{"formula": "TiB", "sg": "Pnma", "xc": "r2SCAN", "net magnetization [μ_B/atom]": 0.0}
{"formula": "rubidium yttrium vanadium oxide (Rb₃YV₂O₈)", "sg": "P3̄m1, #164", "xc": "r2SCAN", "net magnetization [μ_B/atom]": 0.0}
{"formula": "Dy₅Co₂Ru intermetallic", "sg": "I4/mcm, #140", "xc": "r2SCAN", "remark": "4f moments left out; the magnetic order is undecided", "net magnetization [μ_B/atom]": 0.1}
{"formula": "Tl4PbTe3", "sg": "I4/mcm", "xc": "r2SCANh", "net magnetization [μ_B/atom]": 0.0}